Calculated properties

A sheet of MoSeTe (R3m) (N = 3 layers) was studied in rSCAN (remark: doubtful), where its electron affinity χ equals 5.36 eV.

Within GGA-PBEsol, ordered MoSi0.5Ge0.5(100) surface (P21) (thickness t = 14.8 Å) (remark: doubtful: it includes the strain energy of another functional's geometry) is found to have a surface energy per unit area of 2.02 J m⁻².

ZrHf2C3 (Immm) was studied in GGA-PBE, where its density of states N(E) averaged over approximately EF ± 0.2 eV equals 0.140 states/eV per atom.

Within revPBE, ZnMg2S3(11-20) surface (P-3m1) (thickness t = 9.1 Å) is found to have an electron affinity χ of 3.74 eV.

Within r²SCAN, rock-salt yttrium arsenide is found to have a density of states N(E) averaged over approximately EF ± 0.2 eV of 0.077 states/eV per atom.

A neutral Cd self-interstitial (Cd_{i}) in Zn2CdMg2O5 (Cm) (vs. pure elements, 30 atoms/cell) was studied in PET-MAD-S 1.6 (machine-learned potential) (remark: doubtful: a label or description may not fit the structure that was computed), where its defect formation enthalpy ΔHf equals 2.63 eV.

Mn2Nb2O7 (C2/m) was studied in MACE-MPA-0 (machine-learned potential) (remark: not the ground state), where its volume per atom equals 14.8 Å3/atom.

Within GGA-PBE, Sn4Co3Au (P2/m) is found to have a calculated electronic band gap of 0.00 eV.

Within GGA-PBE, HgZn5S4Se2 (Cm) is found to have a calculated electronic band gap of 1.26 eV.

Au3Pt3Mo2 (P4mm) was studied in GGA-PBE, where its a-axis lattice constant equals 3.993 angstrom, its cell parameter along the c axis equals 8.265 angstrom, its crystal density equals 17.23 g cm⁻³, its ⟨dNN⟩ equals 2.790 angstrom and its mean separation ⟨d⟩ between molybdenum and its 12 closest neighbors equals 2.858 angstrom.

Within GGA-PBE, the (10-10) surface of CaMgS2 (R-3m) (4.5 Å film) is found to have a ⟨dNN⟩ of 2.571 angstrom, a film thickness t from the outermost nuclear positions of 3.019 angstrom and a minimum distance between any two atoms of 2.478 angstrom.

Within GGA-PBEsol, Ga2PBi(11-20) surface (R3m) (thickness t = 8.4 Å) is found to have a calculated minimum direct band gap of 0.726 eV.

SnHf2S6 (C2/m) was studied in rev-vdW-DF2, where its electron effective mass equals 0.59 m₀.

Within GGA-PBEsol, Sn3Au (P4/mmm) is found to have a volume per atom of 25.5 Å3/atom.

Within r²SCAN, Mg2SnS3 (Immm) is found to have a calculated widest band gap in the vicinity of the Fermi level of 1.335 eV and a calculated occupied-unoccupied gap of 1.335 eV.

Within LDA, a neutral missing Si atom (V_{Si}) in willemite-II silicon nitride (28-site supercell) is found to have an average outward displacement of the defect's nearest neighbors of 0.126 angstrom and a maximum host-atom displacement Δr_max of 0.163 angstrom.